Computed values

Formula & Method & Remark & Result \\
\hline
Nb$_{2}$O$_{5}$-La$_{2}$O$_{3}$-SiO$_{2}$ glass (42.1 mol% La$_{2}$O$_{3}$ and 13.1 mol% SiO$_{2}$, balance Nb$_{2}$O$_{5}$) & r²SCAN+rVV10 & a learned potential made the glass & ρ 5.306 g cm⁻³; Young's modulus 81.2 GPa; average number of nearest neighbors per cation 6.38; mean bond length 2.242 Å; formation energy per atom -3.31 eV per atom \\
La$_{2}$O$_{3}$-Al$_{2}$O$_{3}$-HfO$_{2}$-ZrO$_{2}$ glass (21.4 mol% Al$_{2}$O$_{3}$, 10.7 mol% HfO$_{2}$ and 10.7 mol% ZrO$_{2}$, balance La$_{2}$O$_{3}$) & r²SCAN+rVV10 & a learned potential made the glass & ρ 5.853 g cm⁻³; Young's modulus 92.3 GPa; average number of nearest neighbors per cation 6.06; mean bond length 2.320 Å; formation energy per atom -3.62 eV per atom \\
Si$_{0.31}$C$_{0.43}$H$_{0.26}$ glass (1.889 g/cm3) & r²SCAN+rVV10 & a learned potential made the glass & Young's modulus 114 GPa; mean bond length 1.882 Å; formation energy per atom 0.128 eV per atom; scalar pressure -4.0 GPa \\
Ta$_{2}$O$_{5}$-Al$_{2}$O$_{3}$-ZrO$_{2}$ glass (25 mol% Al$_{2}$O$_{3}$ and 14.8 mol% ZrO$_{2}$, balance Ta$_{2}$O$_{5}$) & r2SCAN & a learned potential made the glass & total dielectric constant (electronic + ionic) 14.1 \\
As$_{36}$Se$_{33}$Ge$_{31}$ glass & r²SCAN with HSE06's shift & a learned potential made the glass; this method failed a lab check: Tauc gap, between like materials & computed optical band gap (Tauc) 0.942 eV \\
Al$_{2}$O$_{3}$-CaO-SiO$_{2}$-B$_{2}$O$_{3}$ glass (33.3 mol% SiO$_{2}$, 28.7 mol% Al$_{2}$O$_{3}$ and 4.7 mol% B$_{2}$O$_{3}$, balance CaO) & r2SCAN & a learned potential made the glass & total dielectric constant (electronic + ionic) 7.50 \\
In$_{2}$O$_{3}$-ZnO-HfO$_{2}$-SnO$_{2}$ glass (27.4 mol% In$_{2}$O$_{3}$, 25.5 mol% HfO$_{2}$ and 14 mol% SnO$_{2}$, balance ZnO) & r²SCAN with HSE06's shift & a learned potential made the glass & optical constant n at 633 nm 2.074 \\
amorphous Si56Mg32Ba12 oxide & r²SCAN+rVV10 & a learned potential made the glass & ρ 3.083 g cm⁻³; Young's modulus 74.9 GPa; average number of nearest neighbors per cation 4.69; mean bond length 2.005 Å; formation energy per atom -3.04 eV per atom \\
ZnO/Ga$_{2}$O$_{3}$-doped SnO$_{2}$ glass (10.8 mol% ZnO and 7.5 mol% Ga$_{2}$O$_{3}$) & r²SCAN with HSE06's shift & a learned potential made the glass & optical constant n at 633 nm 2.068 \\
Te$_{65}$Ge$_{22}$Sb$_{13}$ glass & r²SCAN with HSE06's shift & a learned potential made the glass; this method failed a lab check: Tauc gap, between like materials & computed optical band gap (Tauc) 0.414 eV \\
Al$_{2}$O$_{3}$-B$_{2}$O$_{3}$-SiO$_{2}$-BaO glass (35.2 mol% Al$_{2}$O$_{3}$, 21.1 mol% B$_{2}$O$_{3}$ and 7.8 mol% BaO, balance SiO$_{2}$) & r²SCAN+rVV10 & a learned potential made the glass & ρ 2.639 g cm⁻³; Young's modulus 65.3 GPa; average number of nearest neighbors per cation 4.11; mean bond length 1.787 Å; formation energy per atom -2.97 eV per atom \\
Ta$_{2}$O$_{5}$-doped TiO$_{2}$ glass (8.1 mol% Ta$_{2}$O$_{5}$) & r2SCAN & a learned potential made the glass & total dielectric constant (electronic + ionic) 32.4 \\
amorphous Hf74Al18La8 oxynitride with 25% N & r²SCAN+rVV10 & a learned potential made the glass & ρ 8.514 g cm⁻³; Young's modulus 144 GPa; average number of nearest neighbors per cation 5.80; mean bond length 2.120 Å; formation energy per atom -3.11 eV per atom \\
Si$_{0.93}$Zr$_{0.07}$O$_{0.9}$N$_{0.73}$ glass & r²SCAN with HSE06's shift & a learned potential made the glass & computed optical band gap (Tauc) 3.94 eV; optical constant n at 633 nm 1.817 \\
Al$_{0.68}$Hf$_{0.11}$La$_{0.11}$Si$_{0.1}$O$_{1.23}$N$_{0.25}$ glass & r2SCAN & a learned potential made the glass & total dielectric constant (electronic + ionic) 11.1 \\
SiO$_{2}$-Al$_{2}$O$_{3}$-P$_{2}$O$_{5}$ glass (31.8 mol% Al$_{2}$O$_{3}$ and 3.4 mol% P$_{2}$O$_{5}$, balance SiO$_{2}$) & r²SCAN+rVV10 & a learned potential made the glass & ρ 2.498 g cm⁻³; Young's modulus 82.6 GPa; average number of nearest neighbors per cation 4.13; mean bond length 1.697 Å; formation energy per atom -3.00 eV per atom \\